{"compound": "the reaction Al(N(CH3)2)3* → Al(N(CH3)2)2* + N(CH3)2* on Al/Ni-terminated NiAl(110) precovered with 4.3 N(CH3)2 per nm²", "system": "1.64 nm² cell", "method": "rev-vdW-DF2", "remark": "the barrier may be far too high, as the path may not begin at the reactant's lowest pose; the saddle has no imaginary mode on a rigid slab; the layer rearranges into a higher form than its reference, and a lower one may exist; the search may have missed a lower arrangement of the layer", "transition-state Al–N bond length for the bond being broken [angstrom]": 3.60, "Bader charge on the adsorbate in the transition state (net) [e]": -0.52, "zero-point vibrational energy correction to the forward reaction barrier [eV]": 0.11}
{"compound": "reaction Ti(N(CH3)2)4(g) + 3/2 SiH3Cl(g) → TiSi(s) + 1/2 SiHCl3(g) + 4 CH3NCH2(g) + 4 H2(g)", "method": "RPBE//rev-vdW-DF2", "remark": "this method missed its lab check, putting depositions too far uphill", "reaction energy from total electronic energies [eV]": 4.01, "ΔG at 200 °C with each gas at 1 bar [eV]": -0.49, "ΔG at 300 °C with each gas at 1 bar [eV]": -1.27, "ΔG at 400 °C with each gas at 1 bar [eV]": -2.06}
{"compound": "amorphous Ga-Zn oxide (Ga:Zn = 1:5)", "system": "Ga atom (bonded to 4 O; 2.53 Å from the defect) at interstitial H (charge -1; as a hydroxyl; nearest metals Ga at 2.2 Å, Ga at 2.5 Å, Zn at 2.6 Å, Zn at 2.6 Å and Zn at 2.9 Å)", "method": "LAK on r2SCAN geometries", "remark": "such values missed their lab check; a learned potential made the glass; it may ionize in a larger cell; metals trap two of the electrons, and in HSE06 such forms are almost never as stable as charge +1", "⁷¹Ga quadrupole coupling constant (C_Q) [MHz]": -18.4}
{"compound": "diamond cubic elemental silicon", "space_group": "Fd-3m", "system": "defect pair of a substitutional Au atom and a substitutional Bi atom, charge -1, spin 1/2, about C1 symmetry, nucleus: Si with 3 Si at 2.32 Å and 1 Au at 2.35 Å, 4.13 Å from the atom with the most spin", "method": "r2SCAN on HSE06 geometries", "remark": "rough, as it's sensitive to the k-mesh; the isotropic part lacks core polarization", "²⁹Si Fermi contact term [MHz]": 23.4, "anisotropic ²⁹Si hyperfine constant b (A∥ = a + 2b) [MHz]": 0.77}
{"compound": "cubic diamond (carbon)", "system": "defect pair of a substitutional N atom and a substitutional Sn atom, in its lowest form at each charge", "method": "DFT-HSE06", "ΔEf (q = -1, EF = E_VBM) at a hydrostatic volume change ΔV/V0 = -1.5% [meV]": 811, "ΔEf (q = -1, EF = E_VBM) at a hydrostatic volume change ΔV/V0 = +1.5% [meV]": -794, "formation energy shift for q = -1 at EF = EV under -2% in-plane biaxial strain on (001), energetically preferred orientation [meV]": 1131, "formation energy shift for q = -1 at EF = EV under +2% in-plane biaxial strain on (001), energetically preferred orientation [meV]": -2412, "change in defect formation energy at -1% strain under uniaxial stress along [110] for charge state -1, most favorable orientation, Fermi level at the VBM [meV]": 178, "change in defect formation energy at +1% strain under uniaxial stress along [110] for charge state -1, most favorable orientation, Fermi level at the VBM [meV]": -714}
{"compound": "alpha-aluminum(III) oxide", "space_group": "R-3c", "system": "Bi atom occupying an Al lattice site, net spin 1 μB at charge -1 and 0 μB at charge -2", "method": "DFT-HSE06", "remark": "such values missed their lab check", "photoluminescence linewidth at 0 K for recombination of a valence-band hole with the defect in charge state -2 [eV]": 0.68}
{"compound": "SiO2 on Si3N4", "system": "O atom (bonded to 2 Si at 1.64 to 1.65 Å with an angle of 115°; 4.7 Å from the defect's centre; 1.4 Å into the amorphous SiO2 from the interface) at an O vacancy (charge 0; 5.2 Å into the amorphous SiO2 from the interface) in a stack", "method": "HSE06 ΔSCF", "remark": "atoms' shifts narrowly missed their lab check; one small model of the interface", "O 1s chemical shift relative to the same atom in the absence of the defect [eV]": 0.02}
{"compound": "interstitial H near the interface of amorphous HfO2 on monolayer WS2", "system": "0.4 Å into the monolayer WS2 from interface 2, bonded to 1 O at charge +1, bonded to 1 Hf at charge -1", "method": "TASK", "remark": "one site in one model; a metastable level in HSE06; the same calculation in HSE06 missed its lab check", "ε(0/-1) − E_VBM (monolayer WS2) [eV]": 1.15}
{"compound": "monoclinic zirconium(IV) oxide", "system": "defect pair of a Sr atom occupying a Zr lattice site and a Ta atom occupying a Zr lattice site, charge 0, spin 1/2, about C1 symmetry, nucleus: Zr with 7 O at 2.04 to 2.31 Å, 3.91 Å from the atom with the most spin", "method": "DFT-HSE06", "remark": "this charge is never the stable one; the isotropic part is numerically unsure by about 3 MHz; the isotropic part lacks core polarization", "zirconium-91 principal hyperfine coupling (smallest in magnitude) [MHz]": -3.71, "⁹¹Zr hyperfine interaction tensor eigenvalue of second-largest magnitude [MHz]": -3.81, "zirconium-91 principal hyperfine coupling (largest in magnitude) [MHz]": -14.2}
{"compound": "wurtzite aluminium nitride", "system": "defect pair of a Zn atom occupying an Al lattice site and a N vacancy, net spin 1 μB at charge -1 and 0 μB at charge -2", "method": "HISS", "remark": "such values missed their lab check", "reorganization energy in charge state -1, from the optimized geometry of charge state -2 [eV]": 0.86, "Huang–Rhys S of the final charge state -1 after a vertical transition at the geometry of charge state -2": 18, "energy of the effective phonon mode at charge -1, 1D configuration coordinate for the -1/-2 transition [meV]": 42, "reorganization energy in charge state -2, from the optimized geometry of charge state -1 [eV]": 0.83, "Huang–Rhys S of the final charge state -2 after a vertical transition at the geometry of charge state -1": 16, "energy of the effective phonon mode at charge -2, 1D configuration coordinate for the -1/-2 transition [meV]": 43}
{"compound": "diffusion of the pair of substitutional Ag and a vacancy on Ru sites along the Σ3 (112)[1-10] symmetric tilt grain boundary in CsCl-type RuAl", "method": "RPBE", "remark": "not checked against measurements", "barrier height for diffusive migration along [1-10] [eV]": 2.36}
{"compound": "RuSi", "space_group": "Pm-3m", "system": "Y on Si's site", "method": "DFT-r2SCAN", "Bader charge on Y [e]": 1.45, "Y site moment, m(Y) [μB]": 0, "trace of the relaxation volume tensor [Å^3]": 11.5, "shortest Y-Ru interatomic distance [angstrom]": 2.66, "shortest Y-Si interatomic distance [angstrom]": 2.95}
{"compound": "CH3CH(CH3)OH adsorbed on Ru(0001) precovered with 1.3 hfac per nm²", "system": "1.59 nm² cell, hfac: hexafluoroacetylacetonate", "method": "RPBE//rev-vdW-DF2", "remark": "the same calculation in rev-vdW-DF2 missed its lab check on clean surfaces; the clean surface's cell may differ in width", "adsorption energy penalty vs. the clean surface (positive = weaker binding) [eV]": -0.26}
{"compound": "yttrium and vanadium co-doped tetragonal-phase HfO2 (P42/nmc), at 6.25% and 6.25% of cation sites, respectively", "system": "stress-free, one quasi-random Hf28Y2V2O64 cell", "method": "r2SCAN+rVV10", "remark": "not checked against measurements; the tetragonal cell is distorted, and is tetragonal only on average", "bulk modulus (Voigt–Reuss–Hill average) [GPa]": 205, "polycrystalline shear modulus in the Hill approximation [GPa]": 52}
{"compound": "diamond-cubic germanium", "space_group": "Fd-3m", "system": "In-vacancy complex, at the measured lattice, charge 0, spin 1/2, about C2h symmetry, nucleus: Ge with 4 Ge at 2.45 to 2.46 Å, 8.22 Å from the atom with the most spin, mean of 2 alike", "method": "PBEsol on HSE06 geometries", "remark": "probably depends on the cell's size; sensitive to the k-mesh", "Voronoi spin population of the atom [electrons]": 0.005}
{"compound": "As dangling bond (backed by two Ga and one As) with added F near the interface of Al2O3 on As-terminated GaAs(001)", "system": "1.2 Å into the GaAs from interface 2, the lower As-terminated (001) face of GaAs against Al2O3", "method": "DFT-HSE06", "remark": "one site in one model; the site was built around H, so may be tight; a lower structure may be missing; the passivant doesn't stay bonded at the defect; the defect moves or rebonds away from this site; its depth differs with its charge; not checked against measurements", "energy change upon passivation, with atoms supplied by or released as F2 molecules and the Fermi energy at the center of the GaAs bandgap (negative when exothermic) [eV]": -3.44, "passivation energy E_pass (HF in, 1/2 H2 out, negative = exothermic) at midgap Fermi level of GaAs [eV]": -0.53}